When VMoMnFeAl (R3m) is calculated with HSE, the density of states N(E) averaged over approximately E_F ± 0.4 eV is 0.371 states/eV per atom.

When Mn substituting for Cd (site 1 of 5) in Cd5HgS3Se3 (P3m1) (1 in 15) is calculated with r²SCAN, the unit cell dimension a is 4.244 angstrom, the cell length c is 20.76 angstrom, the mean distance between the dopant and its 4 nearest neighbours is 2.485 angstrom and the relative change in volume per atom is -0.794 %.

We ran r²SCAN on the (010) surface of Cd3Hg2STe4 (P1) (9.0 Å film) and found that its electron affinity is 4.04 eV.

We ran r²SCAN on a neutral aluminum-on-phosphorus antisite defect (AlP) in GaAlPAs (Pmm2) (vs. pure elements, 32 atoms/cell) and found that its E_form is 3.85 eV.

When an atomically thin sheet of Ge2SeTe (Pmc2_1) (2-layer) is calculated with GW (G0W0 from r²SCAN) (remark: doubtful: the cells may differ in a second way, such as a distortion that only some of them made, so their differences needn't come from the stated change), the theoretical band gap is 0.95 eV.

When Nb4Te7S (P3m1) is calculated with rev-vdW-DF2, the atomic volume is 25.2 A^3/atom.

When Ti3Ni2AgAl15 (Cm) is calculated with r²SCAN, the atomic volume is 15.5 A^3/atom.

We ran HSE on Ti6ZnAs2 (P31m) and found that its density of states N(E) averaged over approximately E_F ± 0.4 eV is 0.520 states/eV per atom.

We ran r²SCAN on Ca2RhPdSn4 (Amm2) and found that its density of states N(E) averaged over approximately E_F ± 0.4 eV is 0.360 states/eV per atom.

When Al2BN3 (Amm2) is calculated with evGW0@r²SCAN, the theoretical band gap is 4.47 eV.

We ran r²SCAN on a neutral silver-on-copper antisite defect (AgCu) in Ag2Cu (P4/mmm) (24 atoms per supercell) and found that its density of states N(E) averaged over approximately E_F ± 0.4 eV is 0.259 states/eV per atom.

We ran r²SCAN+rVV10 on Ge2Sb4Se3Te5 (R3m) and found that its theoretical widest band gap in the vicinity of the Fermi level is 0.219 eV and its theoretical energy of the lowest unoccupied state relative to the highest occupied state is 0.219 eV.

When a neutral scandium vacancy (VSc) (site 2 of 3) in YSc5N6 (P4/mmm) (vs. pure elements, 48 atoms/cell) is calculated with MACE-MPA-0 (machine-learned potential), the E_form is 8.01 eV.

We ran r²SCAN on a carbon-on-oxygen substitution (CO) (next to 1 Al and 1 Si) in sillimanite (Al2SiO5) (1 in every 20 substituted) and found that its net spin magnetic moment per cell is 2 μB and its highest spin moment of any atom is 0.968 μB.

When the (100) face of BaAg4Sb2 (P4_2/mnm) (thickness t = 8.5 Å) is calculated with WC, the density of states N(E) averaged over approximately E_F ± 0.2 eV is 0.253 states/eV per atom.

When a vanadium-on-titanium substitution in Ti2C (I4_1/amd) (1 in every 16 substituted) is calculated with BEEF-vdW, the density of states N(E) averaged over approximately E_F ± 0.4 eV is 0.608 states/eV per atom.